bare wurtzite ZnO(10-10), ordered monolayer of the thiol C11H24OS (R-SH → RS* + H*, R = 11-hydroxyundecyl, H* on a surface anion), 2.98 molecules per nm², 1 per cell
functional: rev-vdW-DF2
remark: this kind of calculation missed its lab check
d_SAM (top uncoated-surface atom to top adsorbate atom, excl. H): 9.5 Å

alpha-phase Al₂O₃ with a clean exposed (1-102) plane, ordered monolayer of the sulfonic acid C18H38O3S (R-SO3H → RSO3* + H*, R = octadecyl, H* on a surface anion), grafting density 4.11 molecules/nm², 1 per simulation cell
functional: rev-vdW-DF2
remark: this kind of calculation missed its lab check
d_SAM (top uncoated-surface atom to top adsorbate atom, excl. H): 18.5 Å

bare rutile SnO2(110), ordered monolayer of the carboxylic acid C12H25NO2 (R-COOH → RCOO* + H*, R = 11-aminoundecyl, H* on a surface anion), 3.11 molecules per nm², 2 per cell
functional: rev-vdW-DF2
remark: this kind of calculation missed its lab check; sensitive to the slab's thickness
d_SAM (top uncoated-surface atom to top adsorbate atom, excl. H): 10.1 Å